Calculated properties

Compound; Case; Method; Remark; Result
gaseous AlH2F; -; HSE06-D3(BJ)//r2SCAN+rVV10; only r2SCAN+rVV10 has a lab check's verdict; dimerisation energy (per dimer, negative if bound) -1.93 eV
the Σ51 (551)[1-10] symmetric tilt grain boundary in CsCl-type IrAl; -; r2SCAN; not checked against measurements; "grain boundary energy 1.328 J/m²; excess volume per area 0.41 Å"
InGaZnO4 (amorphous, bare surface); "surface O atom (bonded to Ga, and to C of the adsorbate; 0.3 Å below the adsorbate-free surface's top heavy atom) beside reacted CF2 (split into CF (on Ga and O) and F (on Ga and Zn)), at a coverage of 0.86/nm²"; r2SCAN on r2SCAN+rVV10 geometries; "one small patch, and a learned potential made the glass; other products may be lower; less sure, as electrons probably drifted into a level that the hole pulls down"; Bader charge of O (with the core hole, counting its charge) -0.71 e
HfO2(-111) (monoclinic, clean surface); "surface O atom (bonded to H and 2 Hf; donating an H bond to F; 0.1 Å above the adsorbate-free surface's top heavy atom) beside reacted HF (split into F (on Hf) and H (on O)), at a coverage of 0.76/nm²"; PBEsol ΔSCF on r2SCAN+rVV10 geometries; "its lab check passed, but had no case like this; other products may be lower"; "core-level O 1s binding energy (from the vacuum level of the adsorbate-free surface, calibrated to one measured line) 536.84 eV; core-level O 1s binding-energy shift (relative to the substrate's own line) 1.18 eV"